VGe2 (I4/mmm) by hybrid DFT (HSE06) => D(E) averaged from about 0.2 eV below to about 0.2 eV above EF 0.318 states/eV per atom, ⟨vF⟩ 6.595 10⁵ m/s
FrAgF5(100) surface (C2/m, monoclinic), 13.3 Å film by DFT (r2SCAN) => D(E) averaged from about 0.2 eV below to about 0.2 eV above EF 0.069 states/eV per atom
TaMoS2Se2 (Pmc2_1, orthorhombic), isolated sheet, 1 layer by SG4 => D(E) averaged from about 0.2 eV below to about 0.2 eV above EF 0.514 states/eV per atom
VMnFeCo (F-43m), (110) surface, 4.0 Å film by AM05 (remark: doubtful) => D(E) averaged from about 0.2 eV below to about 0.2 eV above EF 1.099 states/eV per atom, spin polarization ratio near the Fermi energy -47.21 %, largest on-site spin moment 3.116 μ_B
RuRhAl2(110) surface (Fm-3m, cubic), 6.3 Å film by hybrid DFT (HSE06) (remark: doubtful) => D(E) averaged from about 0.2 eV below to about 0.2 eV above EF 0.368 states/eV per atom
CrPdP(10-10) surface (P-62m, hexagonal), 10.9 Å film by DFT (r2SCAN) => D(E) averaged from about 0.2 eV below to about 0.2 eV above EF 0.400 states/eV per atom, spin polarization ratio near the Fermi energy 20.75 %, largest on-site spin moment 3.505 μ_B
CaY2Cu(110) surface (P4/mmm, tetragonal), 9.9 Å film by DFT (r2SCAN) => D(E) averaged from about 0.2 eV below to about 0.2 eV above EF 0.926 states/eV per atom
ZrNiSi2(001) surface (Cmcm, orthorhombic), 9.6 Å film by HISS => D(E) averaged from about 0.2 eV below to about 0.2 eV above EF 0.316 states/eV per atom
Rh3Pt(100) surface (I4/mmm, tetragonal), 9.5 Å film by vdW-DF-C09 => D(E) averaged from about 0.2 eV below to about 0.2 eV above EF 1.799 states/eV per atom
Ti2NiZn5(100) surface (I4/mmm, tetragonal), 3.8 Å film by DFT (r2SCAN) => D(E) averaged from about 0.2 eV below to about 0.2 eV above EF 0.581 states/eV per atom, largest on-site spin moment 1.156 μ_B
L12-ordered AgCu3 by DFT (LDA) => D(E) averaged from about 0.2 eV below to about 0.2 eV above EF 0.307 states/eV per atom
HfTaS2Se2 (P2/m, monoclinic), isolated sheet, 2 layers by DFT (LDA) => D(E) averaged from about 0.2 eV below to about 0.2 eV above EF 0.370 states/eV per atom
AuAsTe (Pnma), (001) surface, 8.6 Å film by DFT-PBEsol => D(E) averaged from about 0.2 eV below to about 0.2 eV above EF 0.600 states/eV per atom
ZrNb2CN2 (P-3m1), (10-10) surface, 5.5 Å film by DFT (r2SCAN) => D(E) averaged from about 0.2 eV below to about 0.2 eV above EF 0.469 states/eV per atom
SrAuBi2(100) surface (P4/nmm, tetragonal), 7.1 Å film by vdW-DF3-opt1 => D(E) averaged from about 0.2 eV below to about 0.2 eV above EF 0.712 states/eV per atom
LaRhGe (I41md), (110) surface, 4.6 Å film by DFT (r2SCAN) => D(E) averaged from about 0.2 eV below to about 0.2 eV above EF 0.866 states/eV per atom